## MgHgS₂(010) [Cm, No. 8], t_film = 7.6 Å
r2SCAN meta-GGA results
surface energy σ: 0.39 J m⁻²

## Ta6VC7 [R-3m], Nb substituting for Ta (site 3 of 3), 16.7% Nb
r2SCAN meta-GGA results
DOS near E_F (about ±0.4 eV): 0.352 states/eV per atom

## Cd₅ZnS₄Te₂ [P3m1, No. 156], bromine-on-tellurium substitution (site 2 of 2), sublattice concentration 1/8
SevenNet-l3i5 (machine-learned potential) results
substitution energy E_sub: -0.89 eV

## Ru₂IrCuAl₂ [P4/mmm, No. 123]
PET-MAD-S 1.6 (machine-learned potential) results
C44: 133.6 GPa
VRH Poisson's ratio: 0.296
polycrystalline longitudinal sound velocity: 5.665 km s⁻¹
v_t (polycrystal): 3.047 km s⁻¹
Θ_D (elastic): 428.8 K

## BiSbSeTe₂ [Cm, No. 8]
rVV10 results
atomic volume: 33.1 Å^3/atom

## ZrGeO4 [C2/c], Be substituting for Ge, 1 in 4
DFT (PBEsol) results
remark: doubtful: it relaxed to a cell whose proportions differ from the given one's by over 8%
net spin magnetization integrated over the cell: 2 μ_B
max. atomic spin moment m_s: 0.282 μ_B

## NbVO₅(010) [P2₁/m, No. 11], t_film = 5.5 Å
vdW-DF results
computed electronic band gap: 2.37 eV

## Pb₂SnSeTe₂(112̄0) [P3m1, No. 156], t_film = 11.1 Å
r2SCAN meta-GGA results
surface energy σ: 0.32 J m⁻²

## In2Ga3AlAs6 [P-4m2], Cd substituting for Ga (site 2 of 2), 1 in 6
r2SCAN meta-GGA results
length of lattice vector a: 4.116 Å
c: 17.71 Å
⟨d_NN⟩ (dopant site, 4-fold coordination): 2.611 Å
atomic volume change ΔΩ/Ω_0: 1.639 %

## TaCrGaC [P3̄m1, No. 164]
PBEsol+DMFT results
maximum dynamically screened moment of a d shell in the paramagnetic state: 0.411 μ_B
largest instantaneous d-shell magnetic moment: 1.987 μ_B
quasiparticle mass enhancement: 1.261

## PdZn₅ [P6̄2m, No. 189], neutral zinc vacancy defect (next to 3 Pd and 9 Zn), cell size N_atoms = 36
r2SCAN meta-GGA results
DOS near E_F (about ±0.4 eV): 0.268 states/eV per atom

## Hf2CSe [R3m], (11-20) surface, 8.4 Å film
HSE03 results
DOS near E_F (about ±0.2 eV): 0.237 states/eV per atom

## AlB₂P₃ [P3m1, No. 156], silicon-on-boron substitution (site 4 of 4), x_Si = 8.33%
r2SCAN meta-GGA results
computed largest eigenvalue gap in the neighborhood of the Fermi level: 0.257 eV
computed E_gap (HOMO-LUMO): 0.000 eV

## molybdenum mononitride [P3m1, No. 156], rhenium-on-molybdenum substitution, sublattice concentration 1/18
PET-MAD-S 1.6 (machine-learned potential) results
substitution energy E_sub: 1.91 eV

## V₅P₃ [P6₃/mcm, No. 193], neutral vanadium self-interstitial, supercell size: 32 atoms, chemical potential limit: P-rich
PET-OMat-S (machine-learned potential) results
formation energy: 3.53 eV

## Cd5S3Te2 [R3m], (11-20) surface, 8.6 Å film
DFT (PBEsol) results
ionisation energy: 5.56 eV